Within PBEsol, barium erbium oxide (Ba3Er4O9) in R3 (remark: 4f levels left out) is found to have a theoretical lowest direct bandgap of 3.67 eV.
CeNi2 in Fd-3m was studied in PBE, where its theoretical band gap Eg equals 0.0 eV. As measured, CeNi2 (Fd-3m) has a band gap of 0 eV (Laves, a metal, no gap).